Computed values

| Compound | Space group | Case | Theory | Remark | Result |
|---|---|---|---|---|---|
| benzene adsorbed on bare NiAl(110) | - | undissociated, 1.08 molecules/nm² | r2SCAN+rVV10 | - | Bader charge on the adsorbate (net, positive for electron loss) -0.01 e; adsorption-induced work function change -0.41 eV |
| single-atom Re on a suspended graphene sheet with a 4N-substituted divacancy rim | - | where the atom settles on the sheet | r2SCAN+rVV10 | this method missed its lab check | atom–sheet distance, measured from the sheet's mid-plane 0.38 Å |
| amorphous InGaZnO₄ quenched at 270 K/ps | - | O atom (bonded to 1 Ga and 2 Zn at 1.79 to 1.96 Å), pristine, quenched model 7 | HSE06 on r2SCAN geometries | such values missed their lab check; a learned potential made the glass | ¹⁷O quadrupole coupling constant (C_Q) 5.73 MHz |
| a-SiO₂ slab with 4.1 surface OH per nm² | - | bis(cyclopentadienyl)dimethylhafnium adsorbed on a full inhibitor layer of trimethoxy(propyl)silane (bound by Si(nPr)(OMe)3 + H* → SiC5H13O2* + CH4O; 2.8 per nm²), 1.45 nm² supercell | HSE06-D3(BJ)//r2SCAN+rVV10 | not checked against measurements; one patch of a glass that a learned potential made; the slab has a lower form | energy change on adsorption of the intact molecule (negative if bound) -0.64 eV |
| YZn12 | I4/mmm | r2SCAN structure | LAK + Boltzmann transport with a constant relaxation time | the same calculation in r2SCAN missed its lab check on Hall coefficients for a constant mean free path; the mean Hall coefficient's sign depends on the scattering that is assumed | ordinary Hall coefficient for B ∥ a and ω_cτ ≪ 1 at 295 K (R_H < 0 for electrons) -2.48 ×10⁻¹⁰ m³/C; ordinary Hall resistivity per unit field ρ_H/B at 295 K for weak B along c (negative for electron-like conduction) 0.742 ×10⁻¹⁰ m³/C; directionally averaged low-field Hall coefficient R_0 at T = 295 K -1.41 ×10⁻¹⁰ m³/C |
| amorphous SiO₂ containing one OH for every six silicon atoms (simulated as Si₃₆O₇₅H₆) | - | reaction Si-OH + HCl → Si-Cl + H2O of one molecule with one Si-OH bond, at one 1.62 Å bond picked as typical, with the attacked Si bonded to 4 O, and the leaving O to 1 H and 1 Si at an angle of 122° to the bond, in the product | r2SCAN+rVV10 | the glass is a bond-switching model | net charge on the attacked Si by Bader partitioning 3.20 e; net Bader charge on the reacting molecule's Cl -0.76 e |
| SiH₃SiH* → SiH₃* + SiH* on Si-terminated IrSi(011) (lattice parameters b < a < c) | - | - | harmonic transition-state theory on RPBE//rev-vdW-DF2 | - | log10 of the forward rate constant in s⁻¹ at 200 °C 6.3; log10 of the forward rate constant in s⁻¹ at 300 °C 7.4; log10 of the forward rate constant in s⁻¹ at 400 °C 8.2; log10 of the site-normalized backward rate constant in s⁻¹ at unit coverages, 300 °C 0.8 |
| Hf₀.₅Zr₀.₅O₂:Gd (Pca2₁, 6.25% cation-site substitution, 1.56% of O sites vacant for charge balance) | - | ε_biax = -2%, (001) film, one Hf₁₅Zr₁₅Gd₂O₆₃ SQS, monodomain, axes: 1 long, 3 along P (P = 0 in fluorite) | DFT (PBEsol) | not checked against measurements | stress-form piezoelectric constant (e33) -0.90 C m⁻²; stress-form piezoelectric constant (e31) -0.59 C m⁻²; stress-form piezoelectric constant (e32) -1.65 C m⁻²; stress-form piezoelectric constant (e15) 0.01 C m⁻²; stress-form piezoelectric constant (e24) 0.84 C m⁻² |